LaTiGe3 (space group P63/mmc), neutral lanthanum-site vacancy (V_La), 30 atoms per supercell, pure elements as reference by optB88-vdW (remark: doubtful: it includes the strain energy of another functional's geometry) -> defect formation energy 4.29 eV
Zr2Ga (space group P63/mmc), (10-10) surface, 16.7 Å film by r2SCAN+D3(BJ) -> D(E) averaged from about 0.2 eV below to about 0.2 eV above E_F 1.122 states/eV per atom
PtSO4 (space group Cmcm) by r2SCAN+D3(BJ) -> atomic volume 11.4 Å³ per atom
zircon-type YVO4, aluminum-on-vanadium substitution (Al_V), sublattice concentration 1/6 by DFT-r2SCAN -> unit cell dimension a 7.125 angstrom, cell parameter along the c axis 6.310 angstrom, ⟨d_NN⟩ (dopant site, 4-fold coordination) 1.744 angstrom, atomic volume change ΔΩ/Ω_0 0.308 %
Al2Si2O7(010) slab (space group P21/c), 14.0 Å thick by LAK -> E_vac − E_CBM 3.22 eV
CrPO5 (space group Cc), neutral oxygen-site vacancy (V_O) (site 2 of 5), 28 atoms/cell by r2SCAN+rVV10 -> computed largest spacing between adjacent energy levels near the Fermi level 0.448 eV, computed energy of the lowest unoccupied state relative to the highest occupied state 0.300 eV
GaSbO4 (space group C2/m) by optB88-vdW -> atomic volume 13.3 Å³ per atom
AgCo4MnSe8 (space group F-43m) by DFT-HSE06 -> max. atomic spin moment m_s 4.296 μ_B